First-principles data

According to r2SCAN meta-GGA, Al3B2P3As2 (#160) (+1.5% biaxial strain in the (0001) plane, other dimensions held) has a computed E_gap of 0.8 eV.